First-principles data

With rev-vdW-DF2, we obtain for the band of the symmetric Mo-O stretch of O bonded to Mo (one mode per cell) at the reacting site after the step O-H* + MoO2Cl2 → O-MoO2Cl* + HCl on Si(100)-(2×1), with one OH and one H on each dimer, and every OH on the same side of the row (1.2 nm² cell) (remark: the product may have lower forms) a harmonic wavenumber of 976 cm-1. Calculations on the band of the scissor of NH2 bonded to Mo and Si (one mode per cell) at the reacting site after the step Mo(CO)6 → Mo(CO)5* + CO on β-Si3N4(0001) with NH2 and NH coverages of 6.0 and 6.0 nm⁻² (lateral cell size 1.5 nm²) with rev-vdW-DF2 (remark: such values missed their lab check in r2SCAN+rVV10; the product may have lower forms) yield a harmonic wavenumber of 1546 cm-1. With GGA-PBEsol, we obtain for the band of the antisymmetric N-C stretch of CH3 bonded to N (mixed with the skeletal bend at Hf bonded to five N; 2 modes per cell) at the reacting site after the step N-H* + Hf(NMe2)4 → N-Hf(NMe2)3* + HNMe2 on AlN(10-10), with one NH2 on each top Al and one H on each top N (0.9 nm² cell) (remark: the product may have lower forms) a harmonic wavenumber (intensity-weighted mean) of 1175 cm-1. With ωB97X-D3(BJ), we obtain for gaseous CHF2⁺ (singlet, cation of: difluoromethyl radical) a harmonic wavenumber (mode 1 of 6 in ascending order) of 672 cm-1, a harmonic wavenumber (mode 2 of 6 in ascending order) of 1092 cm-1, a harmonic wavenumber (mode 3 of 6 in ascending order) of 1318 cm-1, a harmonic wavenumber (mode 4 of 6 in ascending order) of 1408 cm-1, a harmonic wavenumber (mode 5 of 6 in ascending order) of 1664 cm-1 and a harmonic wavenumber (mode 6 of 6 in ascending order) of 3155 cm-1. Calculations on the band of the O-H stretch of OH bonded to Hf and Si (one mode per cell) at the reacting site after the step Hf-O-H* + SiH3(NiPr2) → Hf-O-SiH3* + HNiPr2 (earlier: HfCl4 binds at O-H and loses Cl as HCl, then H2O replaces the grafted group's Cl with OH, releasing HCl (three times)) on Q³ α-cristobalite SiO2(101) surface (4.9 SiOH nm⁻²) (lateral cell size 1.6 nm²) with r²SCAN+rVV10 (remark: such values missed their lab check in r2SCAN+rVV10; the product may have lower forms) yield a harmonic wavenumber of 3694 cm-1, an anharmonic wavenumber (Morse estimate) of 3503 cm-1 and a harmonic wavenumber with D in place of H of 2689 cm-1. With RPBE at r²SCAN's lattice, we obtain for the O(C)–H(i) complex in 4H-CSi [P63mc] (4H polytype, charge -1, C1 symmetry, local vibrational mode: the highest of 4) a harmonic wavenumber of 1826 cm-1. With r²SCAN+rVV10, we obtain for a gain peak (mostly the O-H stretch of hydrogen-bonded OH bonded to two Al) in the infrared difference spectrum (after less before, reacting groups only, field normal to the surface, 20 cm-1 line width) of the step O-H* + SiCl4 → O-SiCl3* + HCl on hydroxylated α-Al2O3(0001), with 15.3 bridging OH per nm² (1.4 nm² cell) (remark: such values missed their lab check in r2SCAN+rVV10; the product may have lower forms) a harmonic wavenumber of 3771 cm-1. With HSE06 at r²SCAN's lattice, we obtain for the N(O)–H(i) complex in polar orthorhombic HfO2 [Pca21] (charge 0, at a 3-fold site of O, C1 symmetry, local vibrational mode: the 2nd highest of 3, a bend or wag of H across its bond to N) a harmonic wavenumber of 958 cm-1. With RPBE at r²SCAN's lattice, we obtain for F on O's site next to interstitial H in β-Ga2O3 [C2/m] (charge 0, at a 3-fold site of O, C1 symmetry, local vibrational mode: the highest of 3, mainly a stretch of Ga-H) (remark: rough, as the stretch pulls hard on its neighbours) a harmonic wavenumber of 1779 cm-1. Calculations on gaseous ReO3⁺ (singlet, cation of: rhenium trioxide) with ωB97X-D3(BJ) yield a harmonic wavenumber (mode 1 of 6 in ascending order) of 333 cm-1, a harmonic wavenumber (mode 2 of 6 in ascending order) of 382 cm-1, a harmonic wavenumber (mode 3 of 6 in ascending order) of 383 cm-1, a harmonic wavenumber (mode 4 of 6 in ascending order) of 1067 cm-1, a harmonic wavenumber (mode 5 of 6 in ascending order) of 1068 cm-1 and a harmonic wavenumber (mode 6 of 6 in ascending order) of 1141 cm-1. Calculations on the band of the rock of CH3 bonded to C (mixed with the rock of CH2 bonded to C and N; the 3rd highest in wavenumber of 3 such; one mode per cell) at the reacting site after the step O-H* + Hf(NEtMe)4 → O-Hf(NEtMe)3* + HNEtMe on germanium (100)-(2×1) surface with one OH group and one hydrogen atom per dimer and the groups lined up on one side of the row (lateral cell size 1.3 nm²) with r²SCAN+rVV10 (remark: the product may have lower forms) yield a harmonic wavenumber of 818 cm-1 and a harmonic wavenumber with D in place of H of 599 cm-1.